Calculated properties

When Ga2SnAs2 (Imm2) is calculated with DFT-r2SCAN, the magnetic moment is 0.0 μB/atom.
When CsTi<sub>2</sub>As<sub>2</sub>H (#123) is calculated with DFT-PBEsol, the magnetic moment is 0.0 μB/atom.
We ran r2SCAN+rVV10 on LaPdH<sub>4</sub> (#174) and found that its magnetic moment is 0.0 μB/atom.
When HfNiAs (#62) is calculated with DFT-PBE, the magnetic moment is 0.0 μB/atom.
When CsInO (C2/m) is calculated with r2SCAN+rVV10, the magnetic moment is 0.0 μB/atom.
When BaMg<sub>2</sub>F<sub>6</sub> (#225) is calculated with r2SCAN+rVV10, the magnetic moment is 0.0 μB/atom.
When bowieite (rhodium sesquisulfide) is calculated with DFT-r2SCAN, the magnetic moment is 0.0 μB/atom.
We ran DFT-r2SCAN on CuZnGa2 (P4/mmm) and found that its magnetic moment is 0.0 μB/atom.
We ran DFT-r2SCAN on CsCuCdTe2 (I-4m2) and found that its magnetic moment is 0.0 μB/atom.
When PbBiO<sub>2</sub>I (lead bismuth oxyiodide) (#107) is calculated with DFT-r2SCAN, the magnetic moment is 0.0 μB/atom.
When LiSrP (#187) is calculated with DFT-HSE06, the magnetic moment is 0.0 μB/atom.
When Sc<sub>5</sub>Zr<sub>3</sub>In<sub>4</sub>N<sub>4</sub> (#156) is calculated with DFT-PBEsol, the magnetic moment is 0.0 μB/atom.
When MgSnP<sub>2</sub> (#115) is calculated with DFT-r2SCAN, the magnetic moment is 0.0 μB/atom.
When LiVPO<sub>4</sub> (#91) is calculated with DFT-r2SCAN, the magnetic moment is 0.0 μB/atom.
We ran rev-vdW-DF2 on LuAsSe (#129) and found that its magnetic moment is 0.0 μB/atom.
We ran optB86b-vdW on MgGa2As2S4 (R-3m) and found that its magnetic moment is 0.0 μB/atom.
When PdMoO<sub>4</sub> (#84) is calculated with DFT-HSE06, the magnetic moment is 0.0 μB/atom.
We ran DFT-HSE06 on Cu<sub>2</sub>CdSiO<sub>4</sub> (#21) and found that its magnetic moment is 0.0 μB/atom.
When Si5N7 (P-6) is calculated with DFT-r2SCAN, the magnetic moment is 0.0 μB/atom.
We ran r2SCAN+D4 on AcGeTe<sub>4</sub> (#31) and found that its magnetic moment is 0.0 μB/atom.
When Cs<sub>2</sub>Se<sub>2</sub> (#71) is calculated with r2SCAN+rVV10, the magnetic moment is 0.0 μB/atom.
We ran DFT-r2SCAN on BiZn<sub>2</sub>O<sub>2</sub>(PO<sub>4</sub>) (#62) and found that its magnetic moment is 0.0 μB/atom.
We ran DFT-r2SCAN on CsRuPt<sub>3</sub>P<sub>2</sub> (#139) and found that its magnetic moment is 0.0 μB/atom.
We ran DFT-r2SCAN on W<sub>2</sub>Tc<sub>2</sub>Al<sub>11</sub> (#2) and found that its magnetic moment is 0.0 μB/atom.
We ran DFT-r2SCAN on ZrNbTlC (#164) and found that its magnetic moment is 0.0 μB/atom.
When Ca<sub>3</sub>Cu<sub>2</sub>O<sub>4</sub>Cl<sub>2</sub> (#139) is calculated with optB86b-vdW, the magnetic moment is 0.0 μB/atom.
When BaThN<sub>2</sub> (#166) is calculated with DFT-r2SCAN, the magnetic moment is 0.0 μB/atom.
When MoO2Cl2·H2O (Pmn21) is calculated with r2SCAN+rVV10, the magnetic moment is 0.0 μB/atom.
We ran DFT-r2SCAN on Pd₄HoGe₃ (P4/mmm, #123) (remark: 4f moments left out) and found that its magnetic moment is 0.0 μB/atom.
We ran r2SCAN+rVV10 on InGaS<sub>3</sub> (#40) and found that its magnetic moment is 0.0 μB/atom.
We ran DFT-r2SCAN on La4Lu (Immm) and found that its magnetic moment is 0.0 μB/atom.
We ran DFT-HSE06 on WTeO<sub>6</sub> (#14) and found that its magnetic moment is 0.0 μB/atom.